With G0W0@r²SCAN (with r²SCAN's spin-orbit coupling added), we obtain for Tl₃CsF₄ (Cm) a computed least direct gap by G0W0 with spin-orbit coupling of 5.43 eV and a computed excess of the least direct gap over the band gap by G0W0 with spin-orbit coupling of 0.03 eV.